DFT results

periclase (MgO), complex formed by an aluminum-on-magnesium substitution and a nitrogen-on-oxygen substitution, charge +1, spin 1/2, about C2v symmetry, nucleus: O with 6 Mg at 2.08 to 2.11 Å, 3.01 Å from the atom with the most spin, mean of 2 alike / r2SCAN on HSE06 geometries / e²qQ/h for ¹⁷O 0.40 MHz / net unpaired spin inside the atomic Voronoi polyhedron -0.002 electrons
2H-AlN, palladium-on-aluminum substitution, charge -2, spin 1/2, about Cs symmetry, nucleus: Al with 4 N at 1.81 to 1.91 Å, 3.2 Å from the atom with the most spin / PBEsol on HSE06 geometries (remark: the isotropic part lacks core polarization) / ²⁷Al isotropic hyperfine coupling constant 4.39 MHz / ²⁷Al anisotropic hyperfine constant b (A∥ = a + 2b) 0.59 MHz
CoSi2 (Fm-3m), randomly placed interstitial C atoms, 12.1 per 100 lattice sites, begun on the site that a DFT search chose, begun with parallel moments / DFT-PBEsol (remark: the interstitials may not be on their most stable site; many defects may have changed form on relaxing; some light atoms bonded to each other; not fully relaxed) / D_calc 4.86 g cm⁻³ / volume change relative to the perfect crystal with the same number of lattice sites (uncertainty at least 0.5 percentage points) 8.6 %
ceria (CeO2) (Fm-3m), scandium-on-cerium substitution, total magnetization (μB): 1 for q = 0, 0 for q = -1 / hybrid DFT (HSE06) (remark: from an extrapolated curve; such values missed their lab check) / Franck–Condon relaxation energy in charge state 0 after a vertical transition from charge state -1 1.05 eV / Huang–Rhys factor S for relaxation in charge state 0 from the geometry of charge state -1 33
F-covered Si(110) with one adatom bound to each topmost Si, etch step H(g) → H (on the site's own Si), with the surface's Si-Si parted (the first reaction of H• near the Si-Si back bond of (*Si)(*SiF)SiF2; once the site has reacted with 1 F2), computational cell spanning 1.25 nm² in the surface plane / r2SCAN+rVV10 (remark: not checked against measurements) / ΔE_rxn from isolated reactants to product -1.31 eV
CH3I* dissociation into CH3* + I* on ScSi(010) (Sc/Si termination, c < a < b setting) / harmonic transition-state theory on rev-vdW-DF2 (remark: this method missed its lab check on barriers) / log10 of the forward rate constant in s⁻¹ at 200 °C 12.3 / log10 of the forward rate constant in s⁻¹ at 300 °C 12.4 / log10 of the forward rate constant in s⁻¹ at 400 °C 12.6 / lg(k_rev/s⁻¹) at 300 °C, site-normalised, unit coverages -8.1 / log10 of the reactive sticking probability at 300 °C 0.0
surface reaction Al(C2H5)3I* + ZrI3* → Al(C2H5)2I* + Zr(C2H5)I3* on Al-terminated D0_23-ZrAl3(110) / rev-vdW-DF2 (remark: this method missed its lab check; a reactant or product has no intact minimum) / activation energy Ea (reference: reactants adsorbed separately) 0.53 eV
GaF3(01-12) at its fivefold site, ligand transfer F* + B(CH3)3 → CH3* + BF(CH3)2, which hands CH3 to a top Ga atom (originally bonded to 5 F), 2.01 nm² cell / r2SCAN+rVV10 / length of the C–Ga bond formed in the reaction, in the product geometry 1.94 Å